At the one-shot HSE06 on r²SCAN+rVV10 orbitals and geometries level, a Pca2_1 ZrO₂ (010) slab in vacuum (8 cation layers) (polarization along c, fluorine substituted for oxygen 2:1 on both surfaces, 2 O replaced per surface per 27 Å² cell) (remark: not checked against measurements; the k-mesh can miss a band edge) shows a χ (bulk CBM, two-surface average) of 3.02 eV.
According to r²SCAN+rVV10, free-standing wz-GaN(10-10) (bulk space group P6_3mc, thickness of 6 cation layers) (2 by 1 cell, each surface having taken up 2 HF for every 33 Å²) (remark: not checked against measurements; sensitive to the arrangement of H; the k-mesh can miss a band edge) has a χ (bulk CBM, two-surface average) of 5.69 eV.
At the one-shot HSE06 on r²SCAN+rVV10 orbitals and geometries level, a substrate-free HfO₂ film 6 cation layers thick, cut parallel to the (001) plane of the monoclinic P21/c crystal (H₂O adsorbed on both faces, 2 per 26 Å² on each) (remark: not checked against measurements; sensitive to the arrangement of H; the k-mesh can miss a band edge) shows a χ (bulk CBM, two-surface average) of 1.25 eV.
At the r²SCAN+rVV10 level, a freestanding (110)-oriented rutile TiO₂ (P42/mnm) film 4 cation layers thick (uncapped, lattice free to relax in plane, pre-relaxation areas) (remark: not checked against measurements; the k-mesh can miss a band edge) shows a χ (bulk CBM, two-surface average) of 5.27 eV.
At the r²SCAN+rVV10 level, a free-standing (100) film of 6 cation layers cut from monoclinic (P21/c) Hf0.5Zr0.5O2 (Hf and Zr in alternate planes, with 1 H2O taken up on each face per 27 Å² cell) (remark: not checked against measurements; sensitive to the arrangement of H; the k-mesh can miss a band edge) shows a χ (bulk CBM, two-surface average) of 2.65 eV.
According to r²SCAN+rVV10, a free-standing α-Al₂O₃(0001) slab (corundum, R-3c) with 6 cation layers (bare slab, Miller indices for a 4.8 × 4.8 × 13.0 Å cell) (remark: not checked against measurements; the k-mesh can miss a band edge) has a χ (bulk CBM, two-surface average) of -0.40 eV.
According to one-shot HSE06 on r²SCAN+rVV10 orbitals and geometries, a freestanding (100)-oriented rutile SnO₂ (P42/mnm) film 6 cation layers thick (2 by 1 cell, each surface having taken up 1 NH₃ for every 30 Å²) (remark: not checked against measurements; sensitive to the arrangement of H; a one-shot gap may be too wide; the k-mesh can miss a band edge) has a χ (bulk CBM, two-surface average) of 4.29 eV.
At the one-shot HSE06 on r²SCAN+rVV10 orbitals and geometries level, an unsupported (100) thin film of β-phase (C2/m) Ga₂O₃ with a thickness of 6 cation layers (2×1 slab with H₂O adsorbed on both sides, 2 per 35 Å² on each, indexed to a 12.2 × 3.0 × 5.8 Å cell) (remark: not checked against measurements; sensitive to the arrangement of H; the k-mesh can miss a band edge) shows an EA (bulk band edge, higher-vacuum-level surface) of 3.15 eV and a bulk-referenced electron affinity (lower-vacuum-level side) of 2.75 eV.